First-principles data

1. Ti3Au3Zn3AlGa2 (P-1): PET-OMAD-S (machine-learned potential) heat of formation -0.39 eV/atom
2. Ta2W9Mo (P-3m1): r²SCAN+D3(BJ)-ATM heat of formation -0.07 eV/atom
3. Cd₂HgO₃ (R3̄m): LDA (remark: doubtful: it includes the strain energy of another functional's geometry) heat of formation -1.03 eV/atom
4. Ca₃Sn₅GeP₆ (Cm): rev-vdW-DF2 heat of formation -0.56 eV/atom
5. PtNi₂Sn₄ (R3̄m): r²SCAN heat of formation -0.30 eV/atom
6. Rh₅Si₃ (Pbam): OFR2 (remark: doubtful: it includes the strain energy of another functional's geometry) heat of formation -0.72 eV/atom
7. ordered Hf₀.₅Zr₀.₅STe (Cm): PET-OMat-S (machine-learned potential) (remark: doubtful: it includes the strain energy of another functional's geometry) heat of formation -1.21 eV/atom
8. CsRbPdH2 (Cmcm): r²SCAN heat of formation -0.30 eV/atom
9. Mg₃Y₃Au₂Ga (P6̄2m): optB88-vdW (remark: doubtful: it includes the strain energy of another functional's geometry) heat of formation -0.66 eV/atom
10. Cd₄MgZnS₆ (P1): TM (remark: doubtful: it includes the strain energy of another functional's geometry) heat of formation -0.77 eV/atom
11. MgZrRh (Pnma): r²SCAN heat of formation -0.59 eV/atom
12. Hf₂ZrVMn₂Si₄ (Cm): PET-OMat-S (machine-learned potential) heat of formation -0.63 eV/atom
13. Zr₄AsSeS₄ (Cm): TM (remark: doubtful: it includes the strain energy of another functional's geometry) heat of formation -1.53 eV/atom
14. Y₇CoI₁₂ (R3̄): HSE heat of formation -1.47 eV/atom
15. La₂SnO (P4/nmm): SOGGA (remark: doubtful: it includes the strain energy of another functional's geometry) heat of formation -1.91 eV/atom
16. RuBiSb (P2₁/c): MACE-MPA-0 (machine-learned potential) heat of formation -0.08 eV/atom
17. Pt₃S₃TeSe₂ (Cm): BEEF-vdW heat of formation -0.34 eV/atom
18. Cu₂SbTe₃ (Cc): mBEEF (remark: doubtful: it includes the strain energy of another functional's geometry) heat of formation -0.05 eV/atom
19. ZnSnBi₂ (I4̄2d): r²SCAN heat of formation 0.05 eV/atom
20. La₃FeAl₃Si₂ (P6̄2m): LDA (remark: doubtful: it includes the strain energy of another functional's geometry) heat of formation -0.50 eV/atom
21. Nb6CP2 (C2/m): r²SCAN+SOC (remark: doubtful: it includes the strain energy of another functional's geometry) heat of formation -0.82 eV/atom
22. Hf₃Cu₄Ge₂ (P6̄2m): r²SCAN heat of formation -0.47 eV/atom
23. BaLaCuS₃ (P2₁/m): r²SCAN heat of formation -1.97 eV/atom
24. Pb₆Te₃Se₂S (Pmm2): PET-OMat-S (machine-learned potential) heat of formation -0.47 eV/atom